DFT-PBEsol predicts that In6As5Sb [Cm] has a ΔE_f of -0.2 eV per atom.
DFT-PBEsol gives L10 NiPt [P4/mmm] a ΔE_f of -0.1 eV per atom. In the lab, Pt0.5Ni0.5 (alloy, Fm-3m) shows a formation enthalpy of -9.264 kJ/mol, or -0.09601 eV/atom (298 K, solid solution, from solid Pt and Ni).